Ti₂MnLaO₆ (Pmc2₁, orthorhombic), neutral oxygen vacancy defect
functional: r2SCAN
change in total cell magnetization due to one vacancy: 0.06 μ_B

Ti2IrO6 (P42/mnm), neutral O vacancy
functional: PBEsol
change in total cell magnetization due to one vacancy: 0.77 μ_B